First-principles data

With LAK ΔSCF on r2SCAN geometries, we obtain for a low-density a-InGaZnO$_4$ model with ρ = 4.75 g·cm⁻³ (quenched structure 7, no defects) (remark: such values missed their lab check; a learned potential made the glass) a mean O 1s − In 3d core-level binding energy difference minus that of crystalline In$_2$O$_3$ of 0.21 eV, an offset of the mean oxygen 1s minus gallium 2p binding-energy difference from the crystalline beta-Ga$_2$O$_3$ value of -0.18 eV and a mean O 1s − Zn 2p core-level binding energy difference minus that of crystalline ZnO of -0.37 eV.